Q: What does rev-vdW-DF2 give for EtSH adsorbed on bare NiSi(010), in the setting Pnma, whose b is the shortest axis (coverage 0.89 per nm², intact) (remark: the thin slab distorts; the surface is metastable, as it has a lower form; at best metastable, as a reacted form is lower in r2SCAN+rVV10)?
A: The shortest S(adsorbate)-Ni(surface) bond length is 2.28 Å.